Calculated properties

Formula  System  Method  Remark  E_kin,proj(t = 64.3 fs) [eV]  E_kin,proj(t = 74.8 fs) [eV]  E_kin,proj(t = 155.8 fs) [eV]  E_kin,proj(t = 236.5 fs) [eV]  E_kin,proj(t = 357.6 fs) [eV]  E_kin,proj(t = 438.6 fs) [eV]
amorphous SiO2 with 4.1 Si-CH3 per nm²  one impact of a neutral 25 eV Xe atom, normal impact, aimed 0.1 Å from the top Si atom, perpendicular distances of the path 1.28 Å to H 1.7 Å above the top and 1.40 Å to C 0.8 Å above the top, slab temperature 0 K, depth zero at the host's highest atom, positive into the slab, negative above  r²SCAN molecular dynamics  the total energy wasn't well conserved; one trajectory, not a mean; a learned potential made the glass  9.50  3.85  0.26  0.92  1.43  1.56